With PBE0, we obtain for K$_{2}$CuSb (space group #63) a theoretical min. direct gap of 2.615 eV.

With PBEsol, we obtain for MgSc$_{2}$Ga$_{2}$ (space group #127) (+1% (001) biaxial strain) (remark: doubtful) a strain energy per atom of 0.610 meV atom⁻¹.

With r2SCAN, we obtain for LuAlHfO$_{5}$ (space group #38) a first-shell O bond distance (max.) of 2.322 Å.

With PBE, we obtain for TaWCSi (space group R3m) (-2% biaxial strain in the (0001) plane) an atomic volume of 13 Å3/atom.

Calculations on LiGaNb2O6 (space group Pmm2) (at 8 GPa) with r2SCAN yield an a-axis lattice constant of 2.986 Å, a b-axis lattice constant of 9.319 Å, a lattice constant c of 3.968 Å, a ρ of 5.389 g/cm3, a mean nearest-neighbour distance of 1.871 Å and a mean bond length between the Ga site and its 4 nearest neighbours of 1.830 Å.

With PET-MAD-S 1.6 (machine-learned potential), we obtain for LuNaSSe (space group I41md) (+0.5% uniaxial strain along [110]) an atomic volume of 22 Å3/atom.

With PBE+U, we obtain for Ag$_{2}$SnV$_{3}$O$_{8}$ (space group #9) an atomic volume of 12 Å3/atom.

With AM05, we obtain for SrMg$_{2}$N$_{2}$ (space group #99) (uniaxially strained by -0.5% along [100]) a directionally averaged hole effective mass (harmonic mean) of 1.128 mₑ, a strain energy per atom of 0.206 meV atom⁻¹ and an axial stress under uniaxial loading (tensile positive) of -0.829 GPa.

Calculations on CaCu5-type LaCo5 (space group P6/mmm) (-1% uniaxial strain along [1-100]) with PET-OMat-S (machine-learned potential) yield a strain energy per atom of 0.263 meV atom⁻¹ and an axial stress under uniaxial loading (tensile positive) of -0.696 GPa.

With r2SCAN, we obtain for Rb2InNiF6 (space group Fm-3m) a net magnetization of 0.1 Bohr magnetons per atom.

With revPBE+SOC, we obtain for GaSb (space group #123) (pressure: 6 GPa) an average DOS within approximately ±0.2 eV of the Fermi level of 0.457 states/eV per atom.

Calculations on willemite-II Si$_{3}$N$_{4}$ (uniaxially strained by -2% along [111]) with r2SCAN yield a theoretical min. direct gap of 4.738 eV. Measurements on unstrained Si3N4 (c (cubic), Fd-3m) find a band gap of 4.8 eV.